Simulation summary

When alpha-GeSe (temperature: 300, bands: hse06, carriers: holes, doping: 19) is calculated with strained cells' levels (r2SCAN, without spin-orbit coupling), the valence-band deformation potential is 2.3 eV. We ran strained cells' levels (r2SCAN, without spin-orbit coupling) on MgTeO4 (#14) (temperature: 900, bands: hse06, carriers: holes, doping: 19) and found that its valence-band deformation potential is 1.0 eV.